{"formula": "amorphous In2O3", "case": "In atom (with a share of the trapped electrons; neighbours O at 2.09, 2.12, 2.27 and 2.38 Å; nearest metal In at 3.05 Å; 1.94 Å from the defect) at an O vacancy holding one H (charge -1; as H on metal; the missing O was bonded to 4 In; nearest metals In at 1.9 Å, In at 2.2 Å, In at 2.4 Å, In at 2.4 Å and In at 3.4 Å)", "xc": "r2SCAN", "remark": "such values missed their lab check, which had only other elements; a learned potential made the glass; it may ionize in a larger cell; metals trap two of the electrons, and in HSE06 such forms are almost never as stable as charge +1; includes a lasting rearrangement of the glass; the sign means little, as η is near 1", "¹¹⁵In nuclear quadrupole coupling constant (C_Q) [MHz]": -191, "asymmetry parameter η of the electric field gradient tensor": 0.71}
{"formula": "single adsorbed ruthenium atom on (111)-oriented gold strained 1.5% in biaxial tension", "xc": "r2SCAN+rVV10", "energy change for site exchange with a surface atom [eV]": -0.867}
{"formula": "diamond cubic elemental silicon", "case": "Se–Te complex (Se_{Si}–Te_{Si}), charge +1, spin 1/2, about C3v symmetry, nucleus: Te with 3 Si at 2.57 Å, part of the defect, 4.08 Å from the atom with the most spin", "xc": "DD-PBE0 on HSE06 geometries", "remark": "probably depends on the cell's size; sensitive to the k-mesh", "net unpaired spin inside the atomic Voronoi polyhedron [electrons]": 0.012}
{"formula": "nitrogen interstitial in the subsurface region of TaSi2(10-12) (Si-terminated)", "case": "weakest-bound N at 9.8 atoms/nm² (10/cell), most stable subsurface site at depth ≤ 2.15 Å, others still adsorbed", "xc": "rev-vdW-DF2", "remark": "this method missed its lab check on pure metals; the layer reconstructs the surface, and other reconstructions may be lower; metastable, as a structure with a displaced host atom lies lower", "E_rel with respect to N_ads [eV]": -0.14}
{"formula": "amorphous In-Ga oxide (In:Ga = 1:5)", "case": "O atom (neighbours Ga at 1.82 Å (which has 4 O), Ga at 1.88 Å (4 O), Ga at 2.04 Å (4 O); 2.3 Å from the defect) at an O vacancy (charge 0; the missing O was bonded to 3 Ga; nearest metals Ga at 1.5 Å, Ga at 1.6 Å, Ga at 2.2 Å, Ga at 3.5 Å and Ga at 3.9 Å)", "xc": "r2SCAN with half a core hole", "remark": "such values missed their lab check; a learned potential made the glass", "ΔE_onset (O K-edge XAS, relative to the same atom without the defect) [eV]": -0.39, "ΔE_centroid (O K-edge XAS, relative to the same atom without the defect) [eV]": -0.43}
{"formula": "SiO2/4H-SiC (polar faces, model 4)", "case": "O atom (bonded to 1 H at 0.97 Å and 2 Si at 1.76 to 1.87 Å; bonded to the added H; 1.0 Å into the amorphous SiO2 from the interface at the Si face (0001) of 4H-SiC) at a regular C-C bond with added 2 H (charge +2; 0.1 Å into the 4H-SiC from the interface at the Si face (0001) of 4H-SiC) in a stack", "xc": "HSE06 ΔSCF", "remark": "atoms' shifts narrowly missed their lab check; one small model of the interface; a bond of the stack has broken; the named bond stays whole, and another breaks", "O 1s CLS vs. the same atom with the defect absent [eV]": 4.13}
{"formula": "Pd at the Σ7 (0001) twist GB in hcp Ru", "case": "1.33 nm² per solute atom", "xc": "RPBE", "remark": "only its sign in r2SCAN was checked against measurements", "Rice-Wang strengthening energy per solute atom (positive = strengthening, negative = embrittling), solute in its most stable site on either fracture surface [eV]": -0.44}
{"formula": "monoclinic hafnium dioxide", "case": "F–Sc complex (F_{O}–Sc_{Hf}), charge +1, spin 1/2, on the O site with 3 Hf at a mean 2.08 Å, about C1 symmetry, nucleus: Hf with 7 O at 2.04 to 2.23 Å, 2.17 Å from the atom with the most spin", "xc": "DD-PBE0 on HSE06 geometries", "net unpaired spin inside the atomic Voronoi polyhedron [electrons]": -0.013}
{"formula": "amorphous Ga-Zn-O with Ga:Zn = 1:1", "case": "Zn atom (bonded to 5 O; 3.83 Å from the defect) at an O vacancy holding one H (charge +1; as H on metal; the missing O was bonded to 2 Ga and 1 Zn; nearest metals Ga at 1.8 Å, Zn at 2.1 Å, Ga at 2.8 Å, Zn at 2.9 Å and Ga at 3.2 Å)", "xc": "HSE06 on r2SCAN geometries", "remark": "such values missed their lab check; a learned potential made the glass; the sign means little, as η is near 1", "nuclear quadrupole coupling constant C_Q of ⁶⁷Zn [MHz]": -19.8}
{"formula": "amorphous Ga-Zn-O with Ga:Zn = 2:1", "case": "O atom (bonded to 3 Ga; 3.38 Å from the defect) at an O vacancy holding one H (charge +1; as H on metal; the missing O was bonded to 2 Ga and 1 Zn; nearest metals Ga at 1.7 Å, Zn at 1.8 Å, Ga at 3.0 Å, Zn at 3.3 Å and Ga at 3.5 Å)", "xc": "r2SCAN", "remark": "not checked against measurements; a learned potential made the glass; without the cell's charged background, about 0.2 eV higher per unit of positive charge; with the core hole its sign may differ", "ΔEB(O 1s, initial state) with respect to the pristine-film O average [eV]": 0.31, "initial-state O 1s core-level binding energy shift relative to the same atom in the defect-free structure [eV]": -0.10}
{"formula": "a Ge dangling bond (backed by three Si) with added OH near the interface of SiO2 on relaxed Si0.75Ge0.25(001)", "case": "0.6 Å into the Si0.75Ge0.25 from interface 2", "xc": "TASK", "remark": "one site in one model; one charge is only metastable; a lower structure may be missing; the passivant doesn't stay bonded at the defect; the defect moves or rebonds away from this site; its rebonding leaves an atom further out short of a bond; its depth differs with its charge; the same calculation in HSE06 missed its lab check", "Fermi level position above the Si0.75Ge0.25 VBM where the stable charge state changes between 0 and -1 [eV]": 1.76, "Fermi level position above the Si0.75Ge0.25 VBM where the stable charge state changes between 0 and -2 [eV]": 1.24}
{"formula": "reaction TaH2(NH2)Cp2* → TaH2Cp2* + NH2* on N-terminated ε-TaN(10-11)", "xc": "RPBE//rev-vdW-DF2", "remark": "the barrier may be too low, as DFT didn't follow the whole path", "ETS − EIS, with the adsorbed reactant as initial state [eV]": 0.57}